{"formula": "ordered Hf0.5Zr0.5Se2", "sg": "C2/m", "xc": "vdW-DF-cx", "remark": "without LO-TO splitting", "highest phonon wavenumber at q = 0 (without LO–TO splitting) [cm⁻¹]": 237}
{"formula": "ordered RbTa0.5Nb0.5O3", "sg": "P4/mmm", "xc": "PBEsol", "remark": "without LO-TO splitting", "highest phonon wavenumber at q = 0 (without LO–TO splitting) [cm⁻¹]": 765}
{"formula": "BaCa3O4", "sg": "C2/m", "xc": "rigid-ion Morse (force field)", "remark": "without LO-TO splitting", "highest phonon wavenumber at q = 0 (without LO–TO splitting) [cm⁻¹]": 527}
{"formula": "BaNbAsO6", "sg": "P312", "xc": "PBE", "remark": "without LO-TO splitting", "highest phonon wavenumber at q = 0 (without LO–TO splitting) [cm⁻¹]": 708}
{"formula": "ordered W0.5Mo0.5S2", "case": "nanosheet, in-plane uniaxial ε = +3%, ⊥ shortest lattice translation", "xc": "PET-OMat-S (machine-learned potential)", "remark": "without LO-TO splitting", "highest phonon wavenumber at q = 0 (without LO–TO splitting) [cm⁻¹]": 442}
{"formula": "Pb2SnTiS6", "sg": "Pmm2", "xc": "SevenNet-0 (machine-learned potential)", "remark": "without LO-TO splitting", "highest phonon wavenumber at q = 0 (without LO–TO splitting) [cm⁻¹]": 481}
{"formula": "TiSiO4", "sg": "P-421m", "xc": "MACE-MPA-0 (machine-learned potential)", "remark": "without LO-TO splitting", "highest phonon wavenumber at q = 0 (without LO–TO splitting) [cm⁻¹]": 861}
{"formula": "HfZr2CN2", "sg": "P-3m1", "xc": "MACE-MPA-0 (machine-learned potential)", "remark": "without LO-TO splitting", "highest phonon wavenumber at q = 0 (without LO–TO splitting) [cm⁻¹]": 519}